DFT results

At the r2SCAN+U level, monoclinic Ba<sub>4</sub>CePu<sub>3</sub>O<sub>12</sub> (Cm) shows a Pu–O nearest-neighbor distance of 2.22 angstrom, a Ce–O nearest-neighbor distance of 2.24 angstrom and a Ba–O nearest-neighbor distance of 2.68 angstrom.
At the r2SCAN level, monoclinic Sc<sub>6</sub>SiAs<sub>2</sub>Se<sub>3</sub> (C2/m) shows an imaginary part of the dielectric constant due to interband transitions at 3 eV of 8.9 and an imaginary part of the dielectric constant due to interband transitions at 5 eV of 8.8.
At the r2SCAN+U level, monoclinic Na<sub>2</sub>CoO<sub>3</sub> (C2/m) shows a net magnetic moment μ of 0.0 μB per atom.
According to r2SCAN, Ta2NiSi2 (C2/m) has a second-order elastic constant C<sub>46</sub> of 3.8 GPa.
At the r2SCAN level, monoclinic Zr<sub>2</sub>Ti<sub>2</sub>C<sub>3</sub> (C2/m) (remark: metallic, and in good metals electrons carry most of the heat) shows a κ<sub>e</sub> (Wiedemann–Franz, 300 K) of 31 W/m·K, a bulk modulus divided by modulus of rigidity of 1.32, a compressional wave velocity of 8.18 km/s, a speed of sound (transverse waves) of 5.02 km/s, a Debye-averaged speed of sound of 5.54 km/s, a Debye temperature of 694 K and a κ<sub>L</sub>,min of 1.8 W/m·K.
According to r2SCAN, tetragonal SrIr<sub>2</sub>SnSb (P4/nmm) has a volume per atom of 22 Å³/atom.
According to r2SCAN, CrMn (Imma) has a ΔE<sub>f</sub> of 0.0 eV per atom.
At the r2SCAN level, tetragonal YCuGa<sub>3</sub> (I-4m2) shows a dip position in the reflection spectrum of 430 nm and a R<sub>min</sub> at the reflectivity dip of 51 %.
At the r2SCAN level, tetragonal Ce<sub>3</sub>Mn<sub>2</sub>P<sub>2</sub>N<sub>3</sub> (I4/mmm) shows a ΔE<sub>f</sub> of -1.3 eV per atom.
At the r2SCAN+rVV10 level, C14H14O2S (Pc) shows a m<sub>h</sub> at 18° to the (100) plane normal of 4.0 m_0, a hole effective mass at 18° from the c axis of 5.7 m_0 and a m<sub>h</sub>* (∥ b) of 6.3 m_0.
According to r2SCAN, monoclinic Sc<sub>3</sub>Zn<sub>4</sub>Ga<sub>2</sub> (C2/m) (remark: metallic, and in good metals electrons carry most of the heat) has a bulk modulus divided by modulus of rigidity of 1.35, a compressional wave velocity of 5.56 km/s, a speed of sound (transverse waves) of 3.39 km/s, a Debye-averaged speed of sound of 3.75 km/s, a Debye temperature of 432 K and a κ<sub>L</sub>,min of 1.0 W/m·K.
According to r2SCAN+rVV10, CaHfBi (P4/nmm) has a VLT (10 nm film) of 42 %, a bandwidth of hyperbolic dispersion of 0.29 eV and a ⟨ε<sub>2</sub>^inter⟩ (800–2500 nm) of 9.9.